Calculations on the P$_\text{Ge}$–N$_\text{O}$ center in α-quartz germanium(IV) oxide in P3$_{1}$21, #152 (lowest-energy structure taken separately for each charge) with hybrid DFT (HSE06) (remark: the pair may not be bound; the supercell may bias an open shell's anisotropy; not checked against measurements) yield a dΔE_f/dε for (001) in-plane biaxial strain (positive in tension), q = +1, ε$_{F}$ = 0 at the VBM of 37 meV/%, a dE_f/dε for uniaxial stress ∥ [100] (ε > 0 in tension, q = +1, E$_{F}$ = E$_{VBM}$, min. over orientations) of 3 meV/% and an upper limit over orientations of the formation energy vs. tensile strain slope, uniaxial stress along [100], charge +1, Fermi energy at the valence band edge of 28 meV/%.
Calculations on the V$_\text{O}$–La$_\text{Hf}$ center in hafnon (hafnium(IV) silicate) (lowest-energy structure taken separately for each charge) with DD-r²SCAN (remark: the supercell may bias an open shell's anisotropy; not checked against measurements) yield a dΔE_f/dε for (001) in-plane biaxial strain (positive in tension), q = -2, ε$_{F}$ = 0 at the VBM of -213 meV/%, a dE_f/dε for uniaxial stress ∥ [100] (ε > 0 in tension, q = -2, E$_{F}$ = E$_{VBM}$, min. over orientations) of -152 meV/% and an upper limit over orientations of the formation energy vs. tensile strain slope, uniaxial stress along [100], charge -2, Fermi energy at the valence band edge of -50 meV/%.
Calculations on F on O's site next to Hf on Al's site in alpha-Al2O3 in R-3c (in its lowest form at each charge) with hybrid DFT (HSE06) (remark: the supercell may bias an open shell's anisotropy; not checked against measurements) yield a dΔE_f/dε for (001) in-plane biaxial strain (positive in tension), q = +1, ε$_{F}$ = 0 at the VBM of -196 meV/%, a dE_f/dε for uniaxial stress ∥ [100] (ε > 0 in tension, q = +1, E$_{F}$ = E$_{VBM}$, min. over orientations) of -127 meV/% and an upper limit over orientations of the formation energy vs. tensile strain slope, uniaxial stress along [100], charge +1, Fermi energy at the valence band edge of -26 meV/%.
With DFT (r2SCAN), we obtain for the Sc$_\text{Mg}$–Sc$_\text{Mg}$ center in rocksalt magnesium monoxide (lowest-energy structure taken separately for each charge) (remark: the supercell may bias an open shell's anisotropy; not checked against measurements) a lowest (most negative or least positive) strain derivative of the formation energy among defect orientations, (001) biaxial tension, q = 0 of -162 meV/%, a (dE_f/dε_∥)_max over orientations, (001) biaxial strain, tension positive, q = 0 of -154 meV/%, a minimum ∂E$_{form}$/∂ε over orientations, uniaxial tension along [110] with lateral relaxation, charge state 0 of -114 meV/% and a strain derivative of the defect formation energy for uniaxial stress along [110] (tensile strain positive), charge state 0, maximum over defect orientations of -32 meV/%.
With DFT (r2SCAN), we obtain for Al on Hf's site next to W on Hf's site in monoclinic HfO2 in P21/c (in its lowest form at each charge) (remark: the supercell may bias an open shell's anisotropy; not checked against measurements) a dΔE_f/dε for (001) in-plane biaxial strain (positive in tension), q = -1, ε$_{F}$ = 0 at the VBM of 188 meV/% and a slope of defect formation energy vs. tensile strain, uniaxial stress along [100], charge -1, Fermi level at the valence band edge of -11 meV/%.
With DFT (r2SCAN), we obtain for Al on Si's site next to interstitial Cu in α-quartz SiO2 in P3221 (in its lowest form at each charge) (remark: the supercell may bias an open shell's anisotropy; not checked against measurements) a dΔE_f/dε for (001) in-plane biaxial strain (positive in tension), q = +1, ε$_{F}$ = 0 at the VBM of -82 meV/%, a dE_f/dε for uniaxial stress ∥ [100] (ε > 0 in tension, q = +1, E$_{F}$ = E$_{VBM}$, min. over orientations) of -74 meV/% and an upper limit over orientations of the formation energy vs. tensile strain slope, uniaxial stress along [100], charge +1, Fermi energy at the valence band edge of -10 meV/%.
Calculations on Sr on La's site in rhombohedral LaAlO3 in R-3c (in its lowest form at each charge) with HSEsol (remark: rough, as the host's stress is far from linear; the supercell may bias an open shell's anisotropy; not checked against measurements) yield a dΔE_f/dε for (001) in-plane biaxial strain (positive in tension), q = +1, ε$_{F}$ = 0 at the VBM of -38 meV/%, a dE_f/dε for uniaxial stress ∥ [100] (ε > 0 in tension, q = +1, E$_{F}$ = E$_{VBM}$, min. over orientations) of -32 meV/% and an upper limit over orientations of the formation energy vs. tensile strain slope, uniaxial stress along [100], charge +1, Fermi energy at the valence band edge of 23 meV/%.
With DD-r²SCAN, we obtain for the Zn$_\text{Ga}$–Li$_\text{Ga}$ center in beta-gallium sesquioxide (lowest-energy structure taken separately for each charge) (remark: the pair may not be bound; the supercell may bias an open shell's anisotropy; not checked against measurements) a dΔE_f/dε for (001) in-plane biaxial strain (positive in tension), q = -2, ε$_{F}$ = 0 at the VBM of -127 meV/% and a slope of defect formation energy vs. tensile strain, uniaxial stress along [100], charge -2, Fermi level at the valence band edge of -29 meV/%.
With DD-r²SCAN, we obtain for F on O's site next to Hf on Y's site in cubic Y2O3 in Ia-3 (in its lowest form at each charge) (remark: the supercell may bias an open shell's anisotropy; not checked against measurements) a minimum dE_f/dε over defect orientations for biaxial tensile strain in the (001) plane, q = -1, E$_{F}$ at the VBM of -53 meV/%, a max. slope of formation energy vs. (001) biaxial tensile strain across orientational variants of the defect, q = -1, E$_{F}$ = VBM of -11 meV/%, a dE_f/dε for uniaxial stress ∥ [110] (ε > 0 in tension, q = -1, E$_{F}$ = E$_{VBM}$, min. over orientations) of -46 meV/% and an upper limit over orientations of the formation energy vs. tensile strain slope, uniaxial stress along [110], charge -1, Fermi energy at the valence band edge of 31 meV/%.
Calculations on Cl on O's site next to Nb on Zr's site in monoclinic ZrO2 in P21/c (in its lowest form at each charge) with DFT (r2SCAN) (remark: the supercell may bias an open shell's anisotropy; not checked against measurements) yield a dΔE_f/dε for (001) in-plane biaxial strain (positive in tension), q = +1, ε$_{F}$ = 0 at the VBM of -175 meV/% and a slope of defect formation energy vs. tensile strain, uniaxial stress along [100], charge +1, Fermi level at the valence band edge of 36 meV/%.
With hybrid DFT (HSE06), we obtain for In on Sn's site next to In on Sn's site in rutile SnO2 in P42/mnm (in its lowest form at each charge) (remark: the supercell may bias an open shell's anisotropy; not checked against measurements) a rate of change of formation energy with (001) in-plane biaxial tensile strain at charge 0 of -147 meV/%, a minimum ∂E$_{form}$/∂ε over orientations, uniaxial tension along [100] with lateral relaxation, charge state 0 of -34 meV/% and a strain derivative of the defect formation energy for uniaxial stress along [100] (tensile strain positive), charge state 0, maximum over defect orientations of -28 meV/%.
With hybrid DFT (HSE06), we obtain for the Ta$_\text{Hf}$–N$_\text{O}$ center in hafnium zirconate in Pc, #7 (atomically ordered alloy, global-minimum geometry for each charge state q) (remark: the supercell may bias an open shell's anisotropy; not checked against measurements) a dΔE_f/dε for (001) in-plane biaxial strain (positive in tension), q = -1, ε$_{F}$ = 0 at the VBM of 1 meV/% and a slope of defect formation energy vs. tensile strain, uniaxial stress along [100], charge -1, Fermi level at the valence band edge of 34 meV/%.
With hybrid DFT (HSE06), we obtain for the B$_\text{Si}$–Al$_\text{Si}$ center in beta-trisilicon tetranitride (lowest-energy structure taken separately for each charge) (remark: the supercell may bias an open shell's anisotropy; not checked against measurements) a dΔE_f/dε for (001) in-plane biaxial strain (positive in tension), q = -1, ε$_{F}$ = 0 at the VBM of 26 meV/%, a dE_f/dε for uniaxial stress ∥ [100] (ε > 0 in tension, q = -1, E$_{F}$ = E$_{VBM}$, min. over orientations) of -10 meV/% and an upper limit over orientations of the formation energy vs. tensile strain slope, uniaxial stress along [100], charge -1, Fermi energy at the valence band edge of 30 meV/%.
Calculations on Cl$_\text{Te}$ in zincblende cadmium(II) telluride (lowest-energy structure taken separately for each charge) with hybrid DFT (HSE06) (remark: not checked against measurements) yield a dΔE_f/dε for (001) in-plane biaxial strain (positive in tension), q = +1, ε$_{F}$ = 0 at the VBM of -1 meV/% and a slope of defect formation energy vs. tensile strain, uniaxial stress along [110], charge +1, Fermi level at the valence band edge of 0 meV/%.